Calculations on the initial uptake of MoCl5 with no inhibitor on bare Mo(110) versus aminated monoclinic HfO2(001), with 3.8 bridging NH2 and 3.8 bridging OH per nm² (p_precursor = 10 Pa) with transition-state theory on r2SCAN+rVV10 (no better than guessing on published processes) (remark: this method missed its lab check on sticking probabilities; first steps on ideal surfaces, not a film's selectivity; the slab has a lower form; this approach missed its lab check on selectivity; uptake on Mo(110) may be too high) yield a log10 of the uptake rate on Mo(110) over that on nitrided HfO2 (250 °C) of 0.0, a log10 of the uptake rate on Mo(110) over that on nitrided HfO2 (400 °C) of 0.0 and a log10 of the uptake rate on Mo(110) over that on nitrided HfO2 (550 °C) of 0.0.